Calculated properties

The etch step (*O)2SiF2 + HF(g) → (*O)SiF3 + *OH (HF breaking the Si-O back bond, with a neighbouring group of the surface as the proton's relay; once the site has reacted with 1 HF) on hydroxylated α-quartz SiO2(10-10) with 7.6 vicinal silanols nm⁻² (simulation cell of 1.31 nm²) was studied in r2SCAN+rVV10, where its Si-F distance at the transition state (a bond that the reaction forms) equals 1.81 Å, its O···H distance in the TS, shorter of the two bonds that form equals 1.01 angstrom, its O···H distance in the TS, longer of the two bonds that form equals 1.66 angstrom, its scissile F–H bond length in the transition structure equals 1.52 angstrom, its scissile O–H bond length in the transition structure equals 1.02 angstrom and its scissile Si–O bond length in the transition structure equals 1.67 angstrom.
The etch step (*N)SiF3 + CF4(g) → *N(CF3) + SiF4(g) (CF4 breaking the last Si-N back bond; once the site has reacted with 2 HF) on amorphous Si3N4 with 4.3 F and 4.3 NH per nm² (at the Si that starts bonded to F at 1.57, F at 1.58, F at 1.58 and N at 1.67 Å, whose 1.67 Å bond breaks, 1.16 nm² cell) was studied in r2SCAN+rVV10 (remark: a structure isn't fully relaxed; one patch of a glass that a learned potential made; one site of one small amorphous model; the surface is metastable, as it has a lower form), where its Si-F distance at the transition state (a bond that the reaction forms) equals 1.70 Å, its N-C distance at the transition state (a bond that the reaction forms) equals 2.79 Å, its scissile F–C bond length in the transition structure equals 2.30 angstrom and its scissile Si–N bond length in the transition structure equals 1.79 angstrom.
Within r2SCAN+rVV10, the etch step (*Si)2(*SiCl)Si• + PF5(g) → (*Si)2(*SiCl)SiF + PF4(g) (the dangling bond taking F from PF5) on Si(100)-(2×1):Cl with one Cl per dimer atom (simulation cell of 1.18 nm²) is found to have a Si-F distance at the transition state (a bond that the reaction forms) of 2.00 Å, a scissile F–P bond length in the transition structure of 1.81 angstrom and a lower limit on the imaginary-mode frequency νi at the saddle point of 506 1/cm.